formula  symmetry  case  theory  remark  result
Pd$_{5}$In  No. 187  with the lattice vectors of Ag$_{5}$In  optB86b-vdW  -  DOS near E$_{F}$ (about ±0.2 eV) 1.840 states/eV per atom
Ag$_{2}$HgSnS$_{4}$  No. 121  ε = +1% along [001], all other strain components zero  MACE-MPA-0 (machine-learned potential)  without LO-TO splitting  ω$_{max}$(Γ) 295 cm^-1